First-principles data

Task: estimate the r2SCAN result for SrTe₂F₁₁ (space group No. 72).
Answer: E_above_hull 92 meV/atom, energy of cohesion 3.72 eV per atom, crystallographic density Dx 3.78 g/cm3 and formation energy per atom including spin-orbit coupling -2.568 eV per atom

Task: estimate the r2SCAN result for Ca10InNb5O24 (space group P1).
Answer: me* at 11° from [11̄0] 1.2 m0 and me* at 11° from [110] 2.0 m0